{"compound": "SiH", "space_group": "P-3m1", "system": "sheet, 1 layer thick", "method": "r²SCAN+rVV10", "cleavage energy [J m⁻²]": 0.2}
{"compound": "Ga3Pd2La", "space_group": "P6/mmm", "system": "Pd_Ga⁰ center, supercell size: 36 atoms, reference: pure elements", "method": "r2SCAN", "remark": "doubtful: it includes the strain energy of another functional's geometry", "defect formation energy [eV]": 0.0}
{"compound": "tetragonal VIr(110) surface", "system": "film 5.8 angstroms in thickness", "method": "PBEsol", "nearest-neighbor distance averaged over all atoms [Å]": 2.586, "film thickness measured between the outermost atomic centers [Å]": 3.722, "shortest nearest-neighbor distance [Å]": 2.570}
{"compound": "Ti4Si3Ge", "space_group": "Pmmm", "system": "Nb_Ti center (site 1 of 2), with 6.25% niobium", "method": "PBEsol", "N(E) within ~0.4 eV of E_F [states/eV per atom]": 0.617}
{"compound": "zinc-blende AlP", "space_group": "F-43m", "system": "(110) surface, 17.4 Å film", "method": "r2SCAN", "nearest-neighbor distance averaged over all atoms [Å]": 2.353, "film thickness measured between the outermost atomic centers [Å]": 15.84, "shortest nearest-neighbor distance [Å]": 2.314}
{"compound": "Al3Ga3As2Sb4", "space_group": "Cm", "system": "Sn_Sb center (site 4 of 4), with 25% tin", "method": "PBEsol", "unit-cell parameter a [Å]": 22.22, "b-axis length [Å]": 4.195, "lattice parameter c [Å]": 7.314, "average nearest-neighbor distance at the 4-coordinate dopant site [Å]": 2.624, "lattice volume change on a per-atom basis [%]": -0.106}
{"compound": "Zn3SSeTe", "space_group": "P3m1", "system": "neutral Te vacancy, 24-atom cell", "method": "PBE", "theoretical largest energy gap near the Fermi level [eV]": 0.864, "theoretical E_gap (HOMO-LUMO) [eV]": 0.864}
{"compound": "In4BaSi3", "space_group": "P4/mmm", "method": "LDA", "N(E) within ~0.4 eV of E_F [states/eV per atom]": 0.478}
{"compound": "ZrCo6Ge6", "space_group": "P6/mmm", "system": "(10-11) surface, 3.8 Å film", "method": "r2SCAN", "work function φ [eV]": 4.7}
{"compound": "WIn", "space_group": "Pm-3m", "method": "PBE", "density [g cm⁻³]": 13.58, "nearest-neighbor distance averaged over all atoms [Å]": 2.873, "average distance from W to its 8 nearest neighbors [Å]": 2.873, "average distance from In to its 8 nearest neighbors [Å]": 2.873}
{"compound": "Cd2ZnSeTe2", "space_group": "Imm2", "system": "(010) surface, 10.9 Å film", "method": "LDA", "γ_surf [J m⁻²]": 0.4}
{"compound": "AlBP2(11-20) surface", "space_group": "P3m1", "system": "film 10.5 angstroms in thickness", "method": "GLLB-SC", "theoretical energy gap [eV]": 1.5}